Calculated properties

## monoclinic ZrO2 in P21/c, Pt on Zr's site, net spin 0 μB at charge 0 and 1 μB at charge -1
DD-r²SCAN results
remark: one charge is never the lowest (negative U); such values missed their lab check
lattice relaxation energy in charge state 0, starting from the relaxed structure of charge state -1: 1.55 eV
Huang–Rhys factor S for relaxation in charge state 0 from the geometry of charge state -1: 28
effective phonon frequency ħΩ for charge state 0 in the 0/-1 configuration coordinate diagram: 52 meV
lattice relaxation energy in charge state -1, starting from the relaxed structure of charge state 0: 1.45 eV
Huang–Rhys factor S for relaxation in charge state -1 from the geometry of charge state 0: 31
effective phonon frequency ħΩ for charge state -1 in the 0/-1 configuration coordinate diagram: 42 meV

## zinc blende carborundum, point defect Au_Si, net spin 1 μB at charge +2 and 2 μB at charge +1
HISS results
remark: such values missed their lab check
lattice relaxation energy in charge state +2, starting from the relaxed structure of charge state +1: 0.24 eV
Huang–Rhys factor S for relaxation in charge state +2 from the geometry of charge state +1: 4.1
effective phonon frequency ħΩ for charge state +2 in the +2/+1 configuration coordinate diagram: 45 meV
lattice relaxation energy in charge state +1, starting from the relaxed structure of charge state +2: 0.25 eV
Huang–Rhys factor S for relaxation in charge state +1 from the geometry of charge state +2: 4.2
effective phonon frequency ħΩ for charge state +1 in the +2/+1 configuration coordinate diagram: 48 meV

## beta-Si3N4 in P63/m, C on N's site next to interstitial H, on the N site with 3 Si neighbours at a mean 1.74 Å, net spin 1 μB at charge -1 and 0 μB at charge -2, in a metastable form at charge -2
HSE results
remark: one charge is never the lowest (negative U); the pair isn't bound at some charges; such values missed their lab check
lattice relaxation energy in charge state -1, starting from the relaxed structure of charge state -2: 1.91 eV
Huang–Rhys factor S for relaxation in charge state -1 from the geometry of charge state -2: 40
effective phonon frequency ħΩ for charge state -1 in the -1/-2 configuration coordinate diagram: 44 meV
lattice relaxation energy in charge state -2, starting from the relaxed structure of charge state -1: 1.40 eV
Huang–Rhys factor S for relaxation in charge state -2 from the geometry of charge state -1: 24
effective phonon frequency ħΩ for charge state -2 in the -1/-2 configuration coordinate diagram: 52 meV